Simulation summary

PBEsol gives L12 NiAu3 (remark: doubtful) a DOS within ~0.2 eV of EF of 0.581 states/eV per atom.
PBE gives AgAu2 (space group Immm, #71) a DOS within ~0.2 eV of EF of 0.259 states/eV per atom and an average Fermi velocity of 12.24 10⁵ m/s.
PW91 gives Li2Mg4PtNi (space group R-3m, #166) a DOS within ~0.2 eV of EF of 0.419 states/eV per atom.
PBE predicts that Fe2MnPd2Ni3 (space group Pmm2, #25) (remark: not the ground state) has a DOS within ~0.2 eV of EF of 0.933 states/eV per atom, a spin polarization near the Fermi level of -64.59 % and a maximum spin magnetic moment on a single atom of 3.637 Bohr magnetons.